First-principles data

1. CH₂N(C)CHC* decomposition to CH₂NC* + CHC* on an Ni-terminated δ-Ni₂Si(100) slab with axes labelled so that b < a < c: RPBE//rev-vdW-DF2 activation barrier relative to the adsorbed reactant 0.85 eV
2. dissociation step *RuCl₂(CO)₃ → *RuCl₂(CO)₂ + *CO on the (0001) facet of Ru: optB88-vdW//rev-vdW-DF2 (remark: the same calculation in rev-vdW-DF2 missed its lab check; it probably has a faster way to split; further bonds break past the saddle) activation barrier relative to the adsorbed reactant 0.20 eV, apparent activation barrier, referenced to the gas-phase reactant -4.54 eV
3. scission of C₂H₅* into CH₃CH* and H* on γ-TiAl(110) terminated by Al: r2SCAN+rVV10//rev-vdW-DF2 (remark: the same calculation in rev-vdW-DF2 missed its lab check; the slab's lower magnetic state isn't used) activation barrier relative to the adsorbed reactant 0.69 eV
4. I-elimination step cyclo[C(CH₂CH₃)(SiI)CHCHCHCH]* → cyclo[C(CH₂CH₃)(Si)CHCHCHCH]* + I* on a NiSi(111) slab with Ni/Si termination: RPBE//rev-vdW-DF2 (remark: the saddle has no imaginary mode on a rigid slab; the surface itself rearranges; the barrier may be too low, as DFT didn't follow the whole path) activation barrier relative to the adsorbed reactant 0.13 eV
5. elementary step CNH* → NH* + C* on the Mo/N termination of β-Mo₂N(001): RPBE//rev-vdW-DF2 (remark: the program warned about an electronic state; the saddle has no imaginary mode on a rigid slab) activation barrier relative to the adsorbed reactant 1.40 eV
6. RuCl₂(CO)₂_ads → RuCl(CO)₂_ads + Cl_ads step on the Ru/Si-terminated surface of CsCl-type RuSi(110): optB88-vdW//rev-vdW-DF2 (remark: the same calculation in rev-vdW-DF2 missed its lab check; the saddle has no imaginary mode on a rigid slab) activation barrier relative to the adsorbed reactant 0.71 eV
7. elementary reaction Co(CH₃N(CH₂)CH₂CH₂N(CH₃)CH₃)Cl₂* → CoCl₂* + CH₃N(CH₂)CH₂CH₂N(CH₃)CH₃* on the Si termination of CoSi₂(111): RPBE//rev-vdW-DF2 (remark: the saddle has no imaginary mode on a rigid slab; the saddle is mainly another motion than the bond's breaking) activation barrier relative to the adsorbed reactant 0.09 eV
8. scission of surface-bound CHCHCH into surface-bound C₂H₂ and CH on the Al/Co termination of CoAl(110): optB88-vdW//rev-vdW-DF2 (remark: the same calculation in rev-vdW-DF2 missed its lab check) activation barrier relative to the adsorbed reactant 0.45 eV
9. reaction Hf(N(CH3)2)(NH2)* → Hf(N(CH3)2)* + NH2* on Hf/N-terminated HfN(100): r2SCAN+rVV10//rev-vdW-DF2 (remark: the same calculation in rev-vdW-DF2 missed its lab check; the program warned about an electronic state) activation barrier relative to the adsorbed reactant 1.47 eV
10. the reaction SiHI* → SiH* + I* on Si-terminated MnP-type RhSi(011) (axes b < a < c): rev-vdW-DF2 (remark: this method missed its lab check) activation barrier relative to the adsorbed reactant 0.28 eV
11. the reaction AlH2(acac)* → AlH(acac)* + H* on Al/Sc-terminated Al3Sc(111), acac: acetylacetonate: RPBE//rev-vdW-DF2 (remark: the reactant is unbound in this method, so this means little) activation barrier relative to the adsorbed reactant 0.05 eV
12. decomposition of adsorbed C₂H₄ to adsorbed CH₂CH and adsorbed H on the nitrogen-terminated (101̄1) face of ε-TaN: RPBE//rev-vdW-DF2 activation barrier relative to the adsorbed reactant 0.75 eV, apparent activation barrier, referenced to the gas-phase reactant -0.55 eV
13. H-transfer step from adsorbed CCHCHC(O)CHC to the Mo(110) surface, CCHCHC(O)CHC* → CCHC(O)CHCC* + H*: optB88-vdW//rev-vdW-DF2 (remark: the same calculation in rev-vdW-DF2 missed its lab check) activation barrier relative to the adsorbed reactant 0.93 eV
14. reaction (MeCp)* → cyclo[C(CH2)CHCHCHCH]* + H* on Ir(111): rev-vdW-DF2 (remark: this method missed its lab check) activation barrier relative to the adsorbed reactant 0.51 eV
15. *SiCl₃F → *SiCl₂F + *Cl on NiSi₂(111) (Si-terminated): rev-vdW-DF2 (remark: this method missed its lab check) activation barrier relative to the adsorbed reactant 0.74 eV, apparent activation barrier, referenced to the gas-phase reactant 0.35 eV
16. reaction cyclo[CH2CH2CH2CHCH]* → cyclo[CH2CH2CHCHCH]* + H* on Si-terminated hexagonal MoSi2(10-11): rev-vdW-DF2 (remark: this method missed its lab check; a much lower path may exist) activation barrier relative to the adsorbed reactant 1.54 eV, apparent activation barrier, referenced to the gas-phase reactant 0.08 eV